r2SCAN molecular dynamics run on α-quartz SiO2(0001) with 9.7 geminal silanol groups/nm², dosed with 2.8 HCl/nm², one impact of a neutral 25 eV Ar atom, incident along the normal, on a line that passes 1.88 Å from Cl 2.1 Å above the top and 0.48 Å from H 0.6 Å above the top, slab at 0 K (remark: not checked against measurements; one trajectory, not a mean) finished: exit angle of the HCl (loose before the impact) ejected from the front (from the normal, the lower of its 2 distinct values) = 52 degrees, exit angle of the HCl (loose before the impact) ejected from the front (from the normal, the higher of its 2 distinct values) = 60 degrees, exit angle of the reflected Ar (from the normal) = 33 degrees, scattering angle of the reflected Ar (from its incident direction) = 147 degrees